Calculated properties

* a-InGaZnO4 at a low density of 5.53 g/cm³, O atom (bonded to 4 In at 2.11 to 2.56 Å), defect-free, quenched sample 5: r²SCAN (remark: such values missed their lab check; a learned potential made the glass) ¹⁷O quadrupolar coupling constant C_Q 2.18 MHz, quadrupolar asymmetry 0.28